Q: What does harmonic transition-state theory on optB88-vdW//rev-vdW-DF2 give for the reaction SiI2OC(CH3)(CHC(CH3)(O))* → acac* + SiI2* on Co/Si-terminated CoSi2(110) (acac: acetylacetonate) (remark: the same calculation in rev-vdW-DF2 missed its lab check on barriers)?
A: The log10 of the forward rate constant in s⁻¹ (200 °C) is 7.9, the log10 of the forward rate constant in s⁻¹ (300 °C) is 8.6 and the log10 of the forward rate constant in s⁻¹ (400 °C) is 9.2.

Task: estimate the r2SCAN+rVV10 result for O3 adsorbed on the bare a-HfO2 surface (a = amorphous) (coverage 0.84 per nm², intact) (remark: not checked against measurements; one small patch, and a learned potential made the glass).
Answer: adsorption energy (negative if bound) -1.51 eV

Q: What does ωB97M-V/SMD//B3LYP-D4 with no outer waters give for aqueous [Ti(H2PO4)2(OH)3(H2O)]⁻ (octahedral, singlet, ligand bound by 2 phosphoryl O, protonated at phosphoryl O ×4; ligand, in any protonation state: phosphate)?
A: The intrinsic atomic orbital charge on Ti is 1.49 e, the mean intrinsic atomic orbital charge per H2PO4 ligand is -0.72 e, the mean intrinsic atomic orbital charge per hydroxide ligand is -0.38 e, the intrinsic atomic orbital charge on the water ligand is 0.08 e and the intrinsic atomic orbital charge on the most positive H is 0.436 e.

Task: estimate the DFT (PBEsol) result for Ru [Fm-3m] (in shear on (110) along [1-10], other stresses relaxed) (remark: not checked against measurements; in r2SCAN an instability sets in before the peak).
Answer: engineering shear strain at the peak stress 26.3 %